First-principles data

With DFT-PBEsol, we obtain for monoclinic Ba2AlInSn2H2 (Pm) an energy of mixing ΔE_mix (reference states: BaInSnH and BaAlSnH, both in space group P3m1) of 1.895 meV atom⁻¹.